Q: What does rev-vdW-DF2 give for atomic O on F-precovered Mo(110) (7.1 F/nm²) (1.12 nm² cell)?
A: The shortest interfacial O–Mo bond, adsorbate O to surface Mo is 2.02 angstrom.

Q: What does RPBE give for adsorbed O2 on a bare β-Mo2N (001) surface (coverage 0.69 per nm², intact) (remark: the surface is metastable, as it has a lower form; at best metastable, as a reacted form is lower in r2SCAN+rVV10)?
A: The closest bonding distance of adsorbate O to surface Mo is 1.99 angstrom.